| Compound | Space group | Functional | Calculated band gap [eV] |
|---|---|---|---|
| Ca3BAsO3 | P63/mmc | DFT-r2SCAN | 2.9 |